Simulation summary

transition-state theory on HSE06-D3(BJ)//r2SCAN+rVV10 with a CCSD(T) cluster correction run on α-cristobalite SiO2(101) with 4.9 single silanols per nm², etch step (*O)3TiF + HF(g) → (*O)2TiF2···*OH (HF adding across the Ti-O back bond; Ti in place of the reacting Si atom), 1.63 nm² cell (remark: r2SCAN+rVV10 missed its lab check on barriers) finished: log10 of the forward rate per vacant site (s⁻¹) from the gas at a reactant partial pressure of 1 Torr and 25 °C = 2.1, log10 of the forward rate per vacant site (s⁻¹) from the gas at a reactant partial pressure of 1 Torr and 250 °C = 2.3, log10 of the forward rate per vacant site (s⁻¹) from the gas at a reactant partial pressure of 1 Torr and 600 °C = 2.4, log₁₀[k(25 °C)/s⁻¹] for reaction from the adsorbed complex = 6.6, log₁₀[k(250 °C)/s⁻¹] for reaction from the adsorbed complex = 9.3, log₁₀[k(600 °C)/s⁻¹] for reaction from the adsorbed complex = 10.8
transition-state theory on RPBE//r2SCAN+rVV10 run on Si(110) surface covered with adsorbed hydrogen, reaction BCl3(g) + H* → BCl2* + HCl(g) (exchange with a surface group; the two bonds swap partners) at a surface Si atom, 1.25 nm² cell (remark: not checked against measurements) finished: log10 of the rate in s⁻¹ per unoccupied site for gas-phase reactant at 1 Torr crossing the barrier at 400 °C = -15.6, log10 of the rate in s⁻¹ per unoccupied site for gas-phase reactant at 1 Torr crossing the barrier at 600 °C = -11.5, log10 of the rate in s⁻¹ per unoccupied site for gas-phase reactant at 1 Torr crossing the barrier at 800 °C = -8.8, log10 of the rate in s⁻¹ per unoccupied site for gas-phase reactant at 1 Torr crossing the barrier at 1000 °C = -7.0